Computed values

Q: What does r²SCAN give for the oxygen vacancy with 2 neighboring O replaced by 2 N near the interface between amorphous SiO2 and amorphous InGaZnO4 (model 2) (0.5 Å into the amorphous InGaZnO4 from interface 2) (remark: one site in one model; shallow levels aren't counted; involves a charge at which two N have bonded as N2 or its anion; the defect moves or rebonds away from this site; includes a wider rearrangement of the stack)?
A: The stable charge state at the a-InGaZnO4 VBM is 6 e.

Q: What does HISS give for N on O's site near the interface of amorphous Al2O3 on amorphous InGaZnO4 (2.6 Å into the amorphous Al2O3 from interface 2, at a site bonded to 2 Al) (remark: one site in one model; shallow levels aren't counted; includes a wider rearrangement of the stack; a more oxidized form may be more stable; a charge that is stable in HSE06 wasn't tried in r2SCAN; its depth differs with its charge)?
A: The stable charge state at the a-InGaZnO4 VBM is 5 e and the stable defect charge for the Fermi level at the bottom of the conduction band of amorphous InGaZnO4 is -1 e.

Q: What does HISS give for C substituting for O, with H added, near the a-HfO2/a-InGaZnO4 interface (6.7 Å into the amorphous InGaZnO4 from interface 1) (remark: one site in one model; shallow levels aren't counted; the passivant doesn't stay bonded at the defect; a nearby site is lower; a lower state of another sort isn't counted; includes a wider rearrangement of the stack)?
A: The stable charge state at the a-InGaZnO4 VBM is 7 e and the stable defect charge for the Fermi level at the bottom of the conduction band of amorphous InGaZnO4 is -1 e.